compound & case & theory & remark & result \\
\hline
T-phase (P42/nmc) ZrO2 (112) film with 8 layers of metal ions and vacuum on both sides & top and bottom surfaces each with 1 NH3 added per 37 Å², Miller indices of the 3.6 × 3.6 × 5.2 Å cell & r²SCAN+rVV10 & not checked against measurements; the bare film is only metastable; it may have no barrier to the lower form; only metastable & ΔE per adsorbed NH3 with respect to the clean film (negative when adsorption is favored) -1.538 eV \\
free-standing HfO2 slab (parent phase: polar orthorhombic Pca21, orientation: (100), cation layers: 6) & polar axis along c, 1 H2O adsorbed on each surface per 25 Å² cell & r²SCAN+rVV10 & this method missed its lab check; the bare film is only metastable & ΔE per adsorbed H2O with respect to the clean film (negative when adsorption is favored) -2.191 eV \\